At the DFT-LDA level, perovskite BaTiO3 with 2 Sr for Ba and 2 Hf for Ti in 8 formula units (one quasi-random cell, stress-free, space group Cm, pseudocubic axes a ≤ b ≤ c) (remark: not checked against measurements; the cell is polar, so this may be a frozen ferroelectric's response; includes local shifts around the defects) shows an ionic polarization P_ion (nominal charges) of 19.2 μC cm⁻².